{"formula": "Zr4NbTe4(110) slab", "sg": "I4/m, #87", "xc": "r2SCAN", "surface energy [J/m2]": 0.41}